First-principles data

SnSi2Ge3 (I-4m2), +3% biaxial strain in the (001) plane, other dimensions held / PET-OMAD-S (machine-learned potential) / energy difference ΔE with respect to the unstrained lattice: 18.11 meV/atom / mean in-plane stress σ_∥ (positive = tensile): 3.880 GPa